DFT results

1. monoclinic BeNb<sub>36</sub>O<sub>96</sub>Sr<sub>5</sub> (Pm): r2SCAN electronic dielectric constant used for the polaron calculation 5.02, ε<sub>static</sub> (polaron model input) 32.7, average LO phonon energy 80 meV